DFT results

crystal	case	theory	remark	result
Mo(NO) + CO dissociation channel of the isolated Mo(CO)(NO) molecule	-	B2GP-PLYP-D3(BJ)//ωB97X-D3(BJ)	not checked against measurements; a ground state's spin is unsure; spin-contaminated	0 K bond dissociation energy 1.35 eV
Al(CH<sub>3</sub>)Cl<sub>2</sub> adsorbate on the Al/Ir-terminated IrAl(110) facet	-	RPBE//rev-vdW-DF2	the same calculation in rev-vdW-DF2 missed its lab check	adsorption energy (negative values indicate binding) -0.93 eV; E<sub>f</sub> (vs. Al(s), CH<sub>4</sub>(g), HCl(g), H<sub>2</sub>(g)) -2.35 eV
reaction PF<sub>5</sub>(g) → PF<sub>4</sub>(g) + F(g)	-	PBE0-D3(BJ)//ωB97X-D3(BJ)	not checked against measurements	0 K bond dissociation energy 5.36 eV
4-atom aluminum cluster supported on hydroxylated α-Al<sub>2</sub>O<sub>3</sub>(0001) bearing 15.3 bridging OH per square nanometre	most stable cluster geometry obtained, surface reaction not included	rev-vdW-DF2	the same calculation in r2SCAN+rVV10 missed its lab check; may include a change of the surface itself; a cluster changed between flat and heaped in this method; the flat form isn't level	binding energy per atom relative to isolated adatoms (positive = bound) 0.84 eV; energy per atom relative to the bulk metal 1.28 eV; average energy per atom needed to remove all atoms of the cluster from the surface to vacuum as free atoms 2.07 eV; splitting energy into 2-atom + 2-atom adsorbed clusters 2.44 eV